crystal	symmetry	functional	electrical resistivity at 300 K [micro-ohm cm]
N5Sc4Ta	I4/m, No. 87	r2SCAN	22.6